Simulation summary

We ran r2SCAN+rVV10 on Ga2CuAgO4 (space group P-6m2, #187) and found that its density is 6.88 g/cm³, its energy above competing phases is 32 meV/atom and its cohesive energy is 4.61 eV/atom. We ran RPBE on Zn4Ir2Ac (space group P42/mnm, #136) and found that its adsorption energy of H by RPBE is -0.43 eV. We ran r2SCAN+rVV10 on TiSc3O (space group Pm-3m, #221) and found that its shear modulus is 55 GPa and its Young's modulus is 139 GPa. When Mo2Gd2O7 (space group I41/a, #88) is calculated with r2SCAN+U, the energy of a vacancy of O in a face is 3.71 eV. When Cd12MnAs23 (0 1 0) (space group P1, #1) is calculated with r2SCAN+rVV10 (remark: may be polar), the surface energy is 0.65 J/m2. When Ga3Sr3Ge2SbO14 (space group P321, #150) is calculated with HSE06, the calculated least direct gap is 5.16 eV and the calculated band gap with spin-orbit coupling is 5.04 eV. When Ag3InGa2Se6 (space group I-4) is calculated with HSE06+D3, the formation energy is -0.51 eV/atom. When BeCdGe2As4 (space group I-4) is calculated with QSGW with the vertex, the band gap by QSGW with the vertex is 1.21 eV and the least direct gap by QSGW with the vertex is 1.28 eV. When AlRuTi2 (space group P4/mmm, #123) is calculated with r2SCAN, the formation energy is -0.55 eV/atom. We ran r2SCAN on Sn5Co3Si (space group C2/m, #12) (remark: the magnetic order is undecided) and found that its net magnetic moment is 0.17 μB/atom. When Ta10MgBa4O30 (space group Imm2, #44) is calculated with HSE06, the calculated band gap is 4.08 eV. We ran r2SCAN on TiGa4O8 (space group C2/m, #12) and found that its electronic permittivity by r2SCAN is 4.10. We ran r2SCAN on PdNi2 (space group I41/amd, #141) and found that its calculated band gap is 0.00 eV. When the (11-20) surface of Pd3Te8 (space group R-3) is calculated with r2SCAN, the surface energy is 0.32 J/m2. We ran HSE06, as a correction to r2SCAN+rVV10 on the (010) surface of wolframite-type ScTaO4 (space group P2/c) and found that its ionisation energy by HSE06 is 8.27 eV and its electron affinity by HSE06 at the most stable face is 2.37 eV. When PrAsO3 (space group P21/m, #11) is calculated with r2SCAN+rVV10, the density is 6.43 g/cm³ and the energy above competing phases is -46 meV/atom. We ran r2SCAN on GaZr6Te2 (space group P-62m, #189) and found that its net magnetic moment is 0.00 μB/atom. We ran r2SCAN+rVV10 on Hf2CuS4 (space group Fd-3m, #227) and found that its formation energy is -1.52 eV/atom. We ran r2SCAN on V24Bi7YO72 (space group C2, #5) and found that its volume is 15.2 Å³/atom. We ran r2SCAN on Ti7MgLa10O30 (space group P3, #143) and found that its shear modulus is 80 GPa and its Young's modulus is 205 GPa. We ran r2SCAN+U, without spin-orbit coupling, at 300 K on Sc2MoO6 (space group P42/mnm) and found that its density-of-states mass of the electrons is 4.29 mₑ and its density-of-states mass of the holes is 2.18 mₑ. We ran r2SCAN on InNi2La (0 0 1) (space group Pmma, #51) and found that its adsorption energy of whole H2O in r2SCAN is -0.64 eV. When Nb24ScLa7O72 (space group Cm, #8) is calculated with HSE06, the calculated band gap with spin-orbit coupling is 3.39 eV. When La2Cu7Al3 (space group P2/m) is calculated with r2SCAN, the net magnetic moment is 0.00 μB/atom.